First-principles data

Q: What does GGA-PBEsol give for HfO2 (Pca2₁) ((101) film at -2% biaxial strain, single domain, axis 1 the long one and 3 along the polarization as counted from fluorite) (remark: not checked against measurements)?
A: The piezoelectric constant e33 is -1.59 C/m², the piezoelectric constant e31 is -1.42 C/m², the piezoelectric constant e32 is -1.70 C/m², the piezoelectric constant e15 is -0.22 C/m² and the piezoelectric constant e24 is 0.67 C/m².

Task: estimate the LAK on r2SCAN geometries result for an O atom (bonded to 1 In and 2 Ga; 3.33 Å from the defect) at an O vacancy (charge +2; the missing O was bonded to 2 In and 1 Ga; nearest metals In at 2.1 Å, In at 2.4 Å, Ga at 2.6 Å, Ga at 3.6 Å and In at 3.7 Å) in amorphous indium-gallium oxide (1:1 In:Ga) (remark: such values missed their lab check; a learned potential made the glass; includes a lasting rearrangement of the glass).
Answer: NQCC C_Q for ¹⁷O 5.71 MHz

Task: estimate the LAK ΔSCF on r2SCAN geometries result for an O atom (neighbours Ga at 1.83 Å (which has 3 O), Zn at 2.04 Å (4 O), Zn at 2.12 Å (4 O), Zn at 2.21 Å (3 O); 2.49 Å from the defect) at an O vacancy (charge 0; the missing O was bonded to 1 Ga and 3 Zn; nearest metals Zn at 1.4 Å, Zn at 1.6 Å, Zn at 2.0 Å, Ga at 2.5 Å and Zn at 2.9 Å) in non-crystalline In–Ga–Zn oxide with [In]:[Ga]:[Zn] = 1:3:6 (remark: not checked against measurements; a learned potential made the glass).
Answer: O 1s core-level binding energy shift relative to the O average in the defect-free film 0.32 eV

Task: estimate the r2SCAN+rVV10//rev-vdW-DF2 result for the reaction 5/2 [Al(N(CH3)2)3]2(g) + TaCl5(g) → Ta(s) + 5 Al(N(CH3)2)2Cl(g) + 5 CH3NCH2(g) + 5/2 H2(g) (remark: this method missed its lab check, putting depositions too far uphill).
Answer: reaction energy (electronic) 11.48 eV, ΔG at 200 °C with each gas at 1 bar 3.01 eV, ΔG at 300 °C with each gas at 1 bar 1.46 eV and ΔG at 400 °C with each gas at 1 bar -0.08 eV

Q: What does ωB97X-D3(BJ) give for the gas-phase reaction Si(CH3)2(N(CH3)2)2 + SiH(OSiH3)3 → Si(CH3)2(N(CH3)2)(Si(OSiH3)3) + HN(CH3)2 (second reactant: a molecular model of a hydride; surface modeled: silica)?
A: The internuclear separation of the reacting Si–N bond in the first reactant is 1.73 Å, the Mayer bond order (MBO) of the reactive Si–N bond in the first reactant is 1.09, the Si Hirshfeld charge (first reactant) is 0.43 e, the second reactant's reacting H–Si bond length is 1.47 Å and the Mayer bond order of the reacting H-Si bond in the second reactant is 0.97.

Q: What does RPBE give for Au_4/TiC(100) (clean surface) (unreacted with the surface) (remark: the same calculation in r2SCAN+rVV10 missed its lab check)?
A: The energy of the heaped or upright form less the flat-lying form is -0.84 eV.

Q: What does HSE give for O-vacancy defect in a-In-Ga-Zn-O of metal composition In:Ga:Zn = 2:1:2 (atomic) (mean over 5 sites with 2 In + 1 Ga + 1 Zn around the O site) (remark: a learned potential made the glass; not checked against measurements)?
A: The minimum activation energy for a single vacancy jump, charge state +2 is 0.65 eV.

Task: estimate the HSE06 on r2SCAN geometries result for an O atom (bonded to 1 In and 3 Zn; 3.20 Å from the defect) at an O vacancy (charge 0; the missing O was bonded to 1 In and 2 Zn; nearest metals In at 1.2 Å, Zn at 2.3 Å, Zn at 2.4 Å, In at 3.0 Å and Zn at 3.1 Å) in non-crystalline In–Ga–Zn oxide with [In]:[Ga]:[Zn] = 2:1:3 (remark: such values missed their lab check; a learned potential made the glass; includes a lasting rearrangement of the glass).
Answer: NQCC C_Q for ¹⁷O -1.53 MHz

Task: estimate the r2SCAN+rVV10 result for lone rhodium atom on a free-standing one-layer 1H-WS2 membrane with a top-side S vacancy dimer (remark: not checked against measurements).
Answer: top-to-bottom penetration barrier (E_b) from the as-landed adsorbed state 3.90 eV and penetration barrier from below, relative to the landing site 1.90 eV

Q: What does optB88-vdW//rev-vdW-DF2 give for MoO2(C2H4)I(ads) → MoO2I(ads) + C2H4(ads) on Mo(110) (remark: the same calculation in rev-vdW-DF2 missed its lab check)?
A: The activation energy from the adsorbed reactant is 0.61 eV.

Task: estimate the r2SCAN ΔSCF on r2SCAN+rVV10 geometries result for a surface O atom (bonded to H and 2 Zn; donating an H bond to F; 0.2 Å above the adsorbate-free surface's top heavy atom) beside reacted HF (split into F (on Zn) and H (on O)) on hydroxylated wurtzite ZnO(0001), with 5.6 bridging OH per nm² (coverage 0.92 per nm²) (remark: its lab check passed, but had no case like this; the slab has an unscreened polarization field; the slab's own field lowers the top's lines by roughly 0.2 eV against the substrate's; other products may be lower).
Answer: O 1s BE (vs. E_vac of the adsorbate-free surface, one-point calibration to experiment) 533.60 eV, O 1s binding energy shift relative to the substrate peak 0.32 eV and O 1s CLS in the initial-state approximation, relative to the substrate peak -0.66 eV

Task: estimate the r²SCAN result for a Ga atom (bonded to 4 O; 3.20 Å from the defect) at interstitial H (charge -1; as H on metal; nearest metals Zn at 1.7 Å, Ga at 1.8 Å, In at 2.6 Å, Ga at 3.2 Å and Zn at 3.2 Å) in amorphous In-Ga-Zn oxide (In:Ga:Zn = 3:1:2) (remark: not checked against measurements; a learned potential made the glass; usually not the lowest form at this charge; without the cell's charged background, about 0.2 eV higher per unit of positive charge; with the core hole its sign may differ).
Answer: Ga 1s binding energy shift without final-state effects, relative to the Ga average in the defect-free film -0.57 eV and initial-state ΔBE(Ga 1s) vs. the same atom without the defect -0.18 eV

Task: estimate the r²SCAN result for a free-standing 1.23 nm thick (111) film of CoSi2 in Fm-3m (12 atomic layers, both faces Si-terminated and cut 0.77 Å above the next Co layer, with 8.2 H atoms/nm² adsorbed in an ordered layer on the top face, 300 K, current along [10-1], by projection on atomic spheres).
Answer: proportion of the total ballistic conductance G_bal in atomic plane 6 from the top (a plane of silicon) 2.5 %, proportion of the total ballistic conductance G_bal in atomic plane 7 from the top (a plane of silicon) 2.6 %, proportion of the total ballistic conductance G_bal in atomic plane 8 from the top (a plane of cobalt) 21.1 %, proportion of the total ballistic conductance G_bal in atomic plane 9 from the top (a plane of silicon) 2.8 %, proportion of the total ballistic conductance G_bal in atomic plane 10 from the top (a plane of silicon) 3.7 % and proportion of the total ballistic conductance G_bal in atomic plane 11 from the top (a plane of cobalt) 26.9 %

Q: What does LAK with a full core hole on r2SCAN geometries give for an O atom (neighbours Ga at 1.88 Å (which has 4 O), Ga at 2.02 Å (5 O), In at 2.15 Å (6 O), In at 2.40 Å (6 O); 2.6 Å from the defect) at an O vacancy (charge +2; the missing O was bonded to 2 Ga and 1 Zn; nearest metals Zn at 2.0 Å, Ga at 2.2 Å, Ga at 2.3 Å, Ga at 2.5 Å and Ga at 3.3 Å) in non-crystalline In–Ga–Zn oxide with [In]:[Ga]:[Zn] = 2:1:1 (remark: such values missed their lab check; a learned potential made the glass)?
A: The O K-edge XAS onset shift vs. the same atom in the defect-free structure is -0.37 eV and the shift in the center of gravity of the O K-edge absorption relative to the same atom without the defect is -0.40 eV.

Q: What does HSE06 on r2SCAN geometries give for heavily doped InGaZnO4 (R3m) in which 1.4×10²¹ zirconium atoms per cm³ replace 11.1% of the indium atoms (crystal with Ga and Zn in separate layers, periodic array of neutral dopants, at the undoped r2SCAN lattice, no spin-orbit coupling) (remark: not checked against measurements)?
A: The change in VBM energy due to doping, with the host atom cores as reference is -0.004 eV, the VBM spectral weight is 98 %, the zirconium character of the valence band edge is 0.0 %, the CBM shift upon doping, with host-core alignment is -0.063 eV, the conduction-band-edge spectral weight after doping is 97 % and the percentage contribution of zirconium to the conduction band minimum (CBM) is 0.7 %.

Q: What does ωB97M-V//ωB97X-D3(BJ) give for gas-phase HCl activation by RhH(CO)3 through oxidative addition to yield RhH2Cl(CO)3?
A: The Eckart tunnelling factor κ at 100 °C for the highest TS is 1.5, the Eckart tunnelling factor κ at 200 °C for the highest TS is 1.3, the Eckart tunnelling factor κ at 300 °C for the highest TS is 1.2 and the Eckart tunnelling factor κ at 400 °C for the highest TS is 1.1.

Q: What does r2SCAN+rVV10 give for tetragonal (P42/nmc) HfO2 with Al on 12.5% of the cation sites, Ti on 6.25% of the cation sites and compensating vacancies on 3.12% of the O sites (stress-free, one quasi-random Hf26Al4Ti2O62 cell) (remark: the tetragonal cell is distorted, and is tetragonal only on average)?
A: The volume/cation is 32.43 Å³.

Q: What does r2SCAN+rVV10 give for a surface N atom (bonded to 2 H and Si, and to Zr of the adsorbate; 0.1 Å above the adsorbate-free surface's top heavy atom) beside intact adsorbed ZrCl4 on amorphous Si3N4 with 4.3 NH2 and 4.3 NH per nm² (coverage 0.86 per nm²) (remark: one small patch, and a learned potential made the glass; the surface is metastable, as it has a lower form)?
A: The d_N-H is 1.02 Å, the d_N-Si is 1.77 Å and the N–Zr bond length to the adsorbate is 2.39 Å.

Q: What does ωB97M(2)//PBE0-D3(BJ) give for the gas-phase reaction Ti(SiMe3)4 → Ti(SiMe3)3 + SiMe3 (remark: not checked against measurements)?
A: The bond dissociation energy at 298 K (as an enthalpy) is 219.5 kJ mol⁻¹.

Task: estimate the r²SCAN result for polar Pca2₁ Hf0.5Zr0.5O2 containing Sc on 6.25% of cation sites together with compensating O-site vacancies on 1.56% of O sites (stress-free, one quasi-random Hf15Zr15Sc2O63 cell, single domain, axis 1 the long one and 3 along the polarization as counted from fluorite) (remark: not checked against measurements).
Answer: piezoelectric constant e33 -1.17 C/m², piezoelectric constant e31 -1.58 C/m², piezoelectric constant e32 -1.50 C/m², piezoelectric constant e15 -0.25 C/m² and piezoelectric constant e24 0.66 C/m²

Q: What does r2SCAN+rVV10//rev-vdW-DF2 give for epsilon-ZrH2 in I4/mmm (remark: not checked against measurements)?
A: The G_f at 200 °C vs. solid Zr and H2 gas at 1 bar (harmonic) is -0.410 eV atom⁻¹, the G_f at 300 °C vs. solid Zr and H2 gas at 1 bar (harmonic) is -0.360 eV atom⁻¹ and the G_f at 400 °C vs. solid Zr and H2 gas at 1 bar (harmonic) is -0.310 eV atom⁻¹.

Task: estimate the r2SCAN+rVV10 result for the removal of one surface atom as Ni(g) on S-adsorbed Ni(100) (θ = 12.5 S/nm², initially adsorbate-free surface) (0.96 nm² cell) (remark: not checked against measurements; a rebuilt layer, which a real surface needn't reach; an upper bound; this coverage is unstable against its neighbours, or a lower structure was missed).
Answer: energy required for removal at the least strongly held site found, any ligands being taken from the surface 5.43 eV

Task: estimate the rev-vdW-DF2 on r2SCAN+rVV10 geometries result for one triplet O2 molecule in phosphosilicate glass with one P to eight Si (modelled as Si32P4O74) (at one cell's lowest site, centred 2.97 Å from the nearest atom of the undisturbed glass, closest contact O to O 2.89 Å) (remark: not checked against measurements; the glass is a bond-switching model; the search can miss sites where the gas takes an electron or reacts).
Answer: solution energy (relative to the free gas, negative if bound) -0.23 eV

Q: What does r2SCAN+rVV10 give for a slab model of the orthorhombic Pca21 Hf0.5Zr0.5O2 (011) surface (free-standing, 4 cation layers) (polar axis c, Hf and Zr in alternate planes, 1×2 cell, with 1 × (O²⁻ added on the positive face and O²⁻ taken off on the negative face) per 75 Å² cell, faces named by its polarization as cut) (remark: not checked against measurements; the film left that phase as it relaxed, and what it became depends on the search)?
A: The ⟨M–O⟩ bond length of 2-coordinated O at the negative polar (P⁻) termination is 2.03 Å, the avg. O Bader charge (bound to 2 cations, negative polar face) is -1.31 e, the ⟨M–O⟩ bond length of 3-coordinated O at the negative polar (P⁻) termination is 2.12 Å and the avg. O Bader charge (bound to 3 cations, negative polar face) is -1.31 e.

Task: estimate the PBE0-D3(BJ) on r2SCAN+rVV10 geometries result for the reaction Si-O + HF → Si-F + H-O of one molecule with one Si-O bond in porous organosilicate glass (SiCOH) with two methyl groups to three Si (modelled as Si27C18O45H54) (mean over 3 typical bonds) (remark: the same calculation in r2SCAN+rVV10 missed its lab check on reaction energies; the glass is a bond-switching model).
Answer: E(product) − E(empty glass) − E(free molecule) -0.18 eV

Task: estimate the r2SCAN+rVV10 result for the reaction [C2H3O2]* + Hf(NO3)4 → NO3* + [C2H3O2]Hf(NO3)3* at a full inhibitor layer of acetic acid (bound by AcOH → C2H3O2* + ½ H2; 7.6 per nm²) on clean (0001) facet of Ru (1.57 nm² cell) (remark: not checked against measurements; an inhibitor lifts off the surface, over an unknown barrier; an unconfirmed saddle; the adsorbed precursor is ionized, so this holds only at about one per cell).
Answer: barrier height measured from the adsorbed state 0.69 eV

Q: What does r2SCAN-D4/SMD//B3LYP-D4 give for the aqueous cleavage of the Si-O bond of Si(OH)3-OSn(OH)3 (a cluster model of a silicate of Sn) by F⁻ (3 further explicit waters, etchant at 1 mol/L, associative path) (remark: this method missed its lab check; the metal has fewer neighbors than in many solids, so may react far more easily than its film; the metal may hold too few waters; forms with a further bridge, which can be much lower, were left out)?
A: The activation free energy at 25 °C (largest rise from the reactants or any earlier minimum) is 52.8 kJ mol⁻¹ and the common logarithm of the transition-state theory (TST) rate per bond per second in 1 molar etchant at 25 °C is 3.5.

Task: estimate the rev-vdW-DF2 on r2SCAN+rVV10 geometries result for one Ne atom in Si2N2O with an amorphous structure (at one cell's bottleneck, in a ring of 5 Si, 4 N and 1 O atoms, centred 2.07 Å from the nearest atom of the undisturbed glass, closest contact Ne to N 2.31 Å) (remark: not checked against measurements; a learned potential made the glass).
Answer: E_a for permeation (highest transition state on the easiest route through the glass vs. the free gas) 1.86 eV and diffusion energy barrier ΔE_diff (top of the easiest pathway through the glass, with the lowest-energy site as zero) 1.79 eV

Q: What does PBE0-D3(BJ)//ωB97X-D3(BJ) give for the gas-phase reaction CH3CH2SH + cyclo[OSiH2OSiH2] → CH3CH2SSiH2OSiH2OH (second reactant: a molecular model of a siloxane ring of two Si; surface modeled: silica) (remark: not checked against measurements)?
A: The ΔH of reaction at 298 K is -92.9 kJ mol⁻¹.

Task: estimate the LAK ΔSCF on r2SCAN geometries result for a Zn atom (neighbours O at 1.99, 2.02, 2.06, 2.08 and 2.09 Å; nearest metal In at 2.92 Å) in non-crystalline In–Ga–Zn oxide with [In]:[Ga]:[Zn] = 10:1:1 (defect-free, quenched sample 4) (remark: not checked against measurements; a learned potential made the glass).
Answer: Zn 2p core-level binding energy shift relative to the Zn average in the defect-free film -0.16 eV

Task: estimate the rev-vdW-DF2 result for solid Co(C12H20P)(acac) (C12H20P has SMILES CC(C)(C)c1ccc(C(C)(C)C)[p-]1) (molecular crystal, space group P-1, 2 formula units per primitive cell).
Answer: mean r(Co–O) 1.861 Å, mean r(Co–P) 2.338 Å, mean r(Co–C) 2.084 Å, shortest non-bonded O...H distance between molecules 2.42 Å, shortest non-bonded C...H distance between molecules 2.78 Å and shortest intermolecular hydrogen–hydrogen contact distance 2.22 Å

Task: estimate the r2SCAN+rVV10 result for the etch step (*O)2Si(OH)2 + HF(g) + H2O(g) → (*O)2SiF(OH) + H2O(g) + H2O(g) (HF replacing OH, with H2O as the proton's relay) on amorphous SiO2 with 4.1 OH per nm² (at a site where one Si atom starts bonded to O at 1.60, O at 1.63, O at 1.64, O at 1.64 Å, 1.45 nm² cell) (remark: one patch of a glass that a learned potential made; one site of one small amorphous model; the surface is metastable, as it has a lower form).
Answer: product-state length of the new Si-F bond 1.59 Å